DFT results

r2SCAN run on the 180° domain wall on (100) in tetragonal BaTiO3, at -2% biaxial strain across the polar axis (remark: not checked against measurements) finished: domain wall energy = 27.7 mJ/m², domain-wall migration barrier per unit area = 160.7 mJ/m², change in polarization across the domain wall = 104.0 μC cm⁻²
HSE06 on r2SCAN+rVV10 geometries run on the 180° domain wall on (21-30) in wurtzite BeO, an IDB* with a kink every 2½ cells, whose step moves those kinks, at -2% biaxial strain across the polar axis (remark: not checked against measurements) finished: domain wall energy = 254.7 mJ/m², domain-wall migration barrier per unit area = 219.4 mJ/m²
LDA on r2SCAN+rVV10 geometries run on 180° domain wall of (100) orientation in ZrO2 in its polar orthorhombic Pca2_1 structure, with the tetragonal pattern reversed and the polar layers in register, strained across the polar axis by -1.5% along a and 0% along b (remark: not checked against measurements) finished: domain wall energy = 203.9 mJ/m², domain-wall propagation barrier for one step of the whole wall, O crossing the cation plane = 39.4 mJ/m²
PBEsol on r2SCAN+rVV10 geometries run on 180° domain wall on the (10-10) plane in wurtzite Al0.833Mg0.083Zr0.083N, IDB* (zigzag) domain wall, one random supercell of 216 sites, no configurational averaging (remark: not checked against measurements) finished: domain wall energy = 201 mJ/m²
PBEsol on r2SCAN+rVV10 geometries run on 180° domain wall of (010) orientation in Hf0.750Zr0.250O2 in its polar orthorhombic Pca2_1 structure, tetragonal mode unchanged in sign across the wall, no offset between polar layers, one random occupation of a 216-site cell (remark: not checked against measurements) finished: domain wall energy = 371 mJ/m², mean barrier for the wall to move one step, held flat (with oxygen staying in its cation tetrahedron) = 56 mJ/m²
PBEsol on r2SCAN+rVV10 geometries run on 180° domain wall on the (10-10) plane in wurtzite Zn0.917Be0.083O, IDB* (zigzag) domain wall, one random supercell of 216 sites, no configurational averaging (remark: not checked against measurements) finished: domain wall energy = 168 mJ/m², mean DW migration barrier, planar wall, per step = 250 mJ/m²
r2SCAN on r2SCAN+rVV10 geometries run on the 180° domain wall on (10-10) in wurtzite Al0.667Mg0.167Ti0.167N, the zigzag inversion boundary IDB*, one random arrangement of 216 sites (remark: not checked against measurements) finished: domain wall energy = 185 mJ/m², mean DW migration barrier, planar wall, per step = 376 mJ/m²
r2SCAN+rVV10 run on 180° domain wall on the (10-10) plane in wurtzite Al0.833Y0.167N, IDB* (zigzag) domain wall, one random supercell of 216 sites, no configurational averaging (remark: not checked against measurements) finished: domain wall energy = 187 mJ/m², mean DW migration barrier, planar wall, per step = 491 mJ/m²
LDA on r2SCAN+rVV10 geometries run on 180° domain wall on the (10-10) plane in wurtzite BN, IDB* (zigzag) inversion domain wall, biaxial strain +2% normal to the polar axis (remark: not checked against measurements) finished: domain wall energy = 797.2 mJ/m², domain-wall migration barrier per unit area = 1599.1 mJ/m²
LDA on r2SCAN+rVV10 geometries run on 180° domain wall of (100) orientation in Hf0.75Zr0.25O2 in its polar orthorhombic Pca2_1 structure, with the tetragonal pattern kept and the polar layers in register, cations ordered with one Zr in each 12-atom cell (remark: not checked against measurements; the cell's two walls differ) finished: domain wall energy = 253.9 mJ/m², barrier to translate the whole wall by one step with each O remaining in its original cation tetrahedron = 108.0 mJ/m²
PBEsol run on the 180° domain wall on (31-40) in wurtzite InN, an IDB* with a kink every 3½ cells, whose step moves those kinks, at +4% biaxial strain across the polar axis (remark: not checked against measurements; one structure has almost no gap) finished: domain wall energy = 173.6 mJ/m², domain-wall migration barrier per unit area = 58.7 mJ/m²
r2SCAN+rVV10 run on 180° domain wall on the (31-40) plane in wurtzite AlN, IDB* inversion domain boundary, kinks every 3½ unit cells, wall step by motion of these kinks, biaxial strain of -3% normal to the c axis (remark: not checked against measurements) finished: domain wall energy = 327.6 mJ/m², domain-wall migration barrier per unit area = 202.0 mJ/m², E_c for barrierless motion of the whole domain wall (0 K) = 35 MV/cm, change in polarization across the domain wall = 299.5 μC cm⁻²
LDA on r2SCAN+rVV10 geometries run on 180° domain wall on the (10-10) plane in wurtzite Al0.833Ca0.083Hf0.083N, IDB* (zigzag) domain wall, one random supercell of 216 sites, no configurational averaging (remark: not checked against measurements) finished: domain wall energy = 192 mJ/m², mean DW migration barrier, planar wall, per step = 381 mJ/m²
r2SCAN+rVV10 run on the 180° domain wall on (11-20) in wurtzite GaP, the armchair inversion boundary (remark: not checked against measurements) finished: domain wall energy = 314.6 mJ/m², domain-wall migration barrier per unit area = 297.6 mJ/m², E_c for barrierless motion of the whole domain wall (0 K) = 35 MV/cm, change in polarization across the domain wall = 189.3 μC cm⁻²
r2SCAN run on 180° domain wall on the (11-20) plane in wurtzite CuI, inversion domain boundary of armchair type, -3% equibiaxial strain ⊥ c (remark: not checked against measurements; a lower form on the path isn't counted) finished: domain wall energy = 0.3 mJ/m²
PBEsol run on 180° domain wall on the (21-30) plane in wurtzite SiC, IDB* inversion domain boundary, kinks every 2½ unit cells, wall step by motion of these kinks, biaxial strain of +4% normal to the c axis (remark: not checked against measurements) finished: domain wall energy = 427.1 mJ/m², domain-wall migration barrier per unit area = 300.0 mJ/m², change in polarization across the domain wall = 351.0 μC cm⁻²
r2SCAN+rVV10 run on 180° domain wall on the (10-10) plane in wurtzite Ga0.750La0.250N, IDB* (zigzag) domain wall, one random supercell of 216 sites, no configurational averaging (remark: not checked against measurements; the walls aren't all flat) finished: domain wall energy = 104 mJ/m², mean DW migration barrier, planar wall, per step = 412 mJ/m²
r2SCAN on r2SCAN+rVV10 geometries run on 180° domain wall on the (10-10) plane in wurtzite Al0.750Yb0.250N, IDB* (zigzag) domain wall, one random supercell of 216 sites, no configurational averaging (remark: not checked against measurements) finished: domain wall energy = 131 mJ/m², mean DW migration barrier, planar wall, per step = 408 mJ/m²
r2SCAN+rVV10 run on 180° domain wall of (010) orientation in Hf0.875Ti0.125O2 in its polar orthorhombic Pca2_1 structure, wall type with switched tetragonal distortion and zero relative shift of the polar layers, equivalent locally to Pbca, one random distribution of the cations, 168 sites in the model (remark: not checked against measurements) finished: domain wall energy = -24 mJ/m², mean barrier for the wall to move one step, held flat (with oxygen crossing the cation plane) = 222 mJ/m²
HSE06 on r2SCAN+rVV10 geometries run on 180° domain wall on the (31-40) plane in wurtzite MgTe, IDB* inversion domain boundary, kinks every 3½ unit cells, wall step by motion of these kinks, biaxial strain of -3% normal to the c axis (remark: not checked against measurements) finished: domain wall energy = 90.2 mJ/m², domain-wall migration barrier per unit area = 49.6 mJ/m²
r2SCAN+rVV10 run on 180° domain wall on the (10-10) plane in wurtzite ZnO, IDB* (zigzag) inversion domain wall, biaxial strain -1% normal to the polar axis (remark: not checked against measurements) finished: domain wall energy = 198 mJ/m², domain-wall migration barrier per unit area = 274.5 mJ/m², E_c for barrierless motion of the whole domain wall (0 K) = 20 MV/cm, change in polarization across the domain wall = 179.4 μC cm⁻²
r2SCAN on r2SCAN+rVV10 geometries run on 180° domain wall of (010) orientation in Hf0.944Ti0.056O2 in its polar orthorhombic Pca2_1 structure, tetragonal mode unchanged in sign across the wall, no offset between polar layers, one random occupation of a 216-site cell (remark: not checked against measurements) finished: domain wall energy = 340 mJ/m², mean barrier for the wall to move one step, held flat (with oxygen staying in its cation tetrahedron) = 80 mJ/m²
LDA on r2SCAN+rVV10 geometries run on the 180° domain wall on (11-20) in wurtzite Al0.583Ga0.417N, the armchair inversion boundary, one random arrangement of 240 sites (remark: not checked against measurements) finished: domain wall energy = 347 mJ/m², mean DW migration barrier, planar wall, per step = 317 mJ/m²
HSE06 on r2SCAN+rVV10 geometries run on 180° domain wall of (110) orientation in HfO2 in its polar orthorhombic Pca2_1 structure, with the tetragonal pattern reversed and the polar layers in register (remark: not checked against measurements) finished: domain wall energy = 205.8 mJ/m², barrier to translate the whole wall by one step with each O remaining in its original cation tetrahedron = 603.5 mJ/m²
PBEsol on r2SCAN+rVV10 geometries run on the 180° domain wall on (10-10) in wurtzite Al0.741Sc0.130Y0.130N, the zigzag inversion boundary IDB*, one random arrangement of 216 sites (remark: not checked against measurements) finished: domain wall energy = 146 mJ/m², mean DW migration barrier, planar wall, per step = 349 mJ/m²
PBEsol run on 180° domain wall of (100) orientation in Hf0.5Zr0.5O2 in its polar orthorhombic Pca2_1 structure, with the tetragonal pattern reversed and the polar layers in register, cations ordered in planes that alternate along c, at +1% biaxial strain across the polar axis (remark: not checked against measurements) finished: domain wall energy = 283.4 mJ/m², domain-wall propagation barrier for one step of the whole wall, O crossing the cation plane = 31.9 mJ/m², polarization step across the DW, with oxygen crossing the cation plane = 136.3 μC cm⁻²
r2SCAN+rVV10 run on the 180° domain wall on (10-10) in wurtzite Al0.667Mg0.222Ta0.111N, the zigzag inversion boundary IDB*, one random arrangement of 216 sites (remark: not checked against measurements; the walls aren't all flat) finished: domain wall energy = 206 mJ/m², mean DW migration barrier, planar wall, per step = 317 mJ/m²
r2SCAN on r2SCAN+rVV10 geometries run on 180° domain wall of (010) orientation in Hf0.875Ti0.125O2 in its polar orthorhombic Pca2_1 structure, tetragonal mode unchanged in sign across the wall, no offset between polar layers, one random occupation of a 216-site cell (remark: not checked against measurements) finished: domain wall energy = 257 mJ/m², mean barrier for the wall to move one step, held flat (with oxygen staying in its cation tetrahedron) = 90 mJ/m²
r2SCAN run on 180° domain wall on the (21-30) plane in wurtzite GaN, IDB* inversion domain boundary, kinks every 2½ unit cells, wall step by motion of these kinks, biaxial strain of +3% normal to the c axis (remark: not checked against measurements) finished: domain wall energy = 304.9 mJ/m², domain-wall migration barrier per unit area = 168.8 mJ/m², change in polarization across the domain wall = 246.3 μC cm⁻²
r2SCAN run on 180° domain wall on the (10-10) plane in wurtzite CdS, IDB* (zigzag) inversion domain wall, biaxial strain -3% normal to the polar axis (remark: not checked against measurements) finished: domain wall energy = 129 mJ/m², domain-wall migration barrier per unit area = 236.7 mJ/m², change in polarization across the domain wall = 117.2 μC cm⁻²
LDA on r2SCAN+rVV10 geometries run on the 180° domain wall on (10-10) in wurtzite Al0.954Sc0.046N, the zigzag inversion boundary IDB*, one random arrangement of 216 sites (remark: not checked against measurements) finished: domain wall energy = 239 mJ/m², mean DW migration barrier, planar wall, per step = 506 mJ/m²
r2SCAN on r2SCAN+rVV10 geometries run on 180° domain wall on the (11-20) plane in wurtzite Al0.167Sc0.417Ga0.417N, armchair IDB, one randomly generated alloy supercell, N = 240 sites (remark: not checked against measurements) finished: domain wall energy = 211 mJ/m², mean DW migration barrier, planar wall, per step = 149 mJ/m²